PBEsol+DMFT gives Rb3MnCl5 (I4/mcm) (on the lattice of Cs3MnCl5) a largest long-lived d-shell local moment in the paramagnetic state of 4.846 μB and a largest unscreened (instantaneous) d-shell local moment of 4.861 μB.

SCAN+rVV10 gives Cs2Rh2NiS4 (Fmmm, no. 69) a total magnetic moment per atom of 0.2 μB per atom.

BLYP predicts that In2SbSe (R-3m, no. 166) (remark: doubtful: it includes the strain energy of another functional's geometry) has a ΔE_f of -0.1 eV atom⁻¹.

PBEsol predicts that YGa2 (I41/amd, no. 141) has a mean density of states in a window of roughly ±0.2 eV centred on E_F of 0.475 states/eV per atom, a G_Hill of 53.44 GPa, a polycrystalline Young's modulus (Hill) of 132.4 GPa, an elastic stiffness constant C11 of 128.2 GPa, an elastic stiffness constant C12 of 66.17 GPa and an elastic stiffness constant C13 of 45.78 GPa.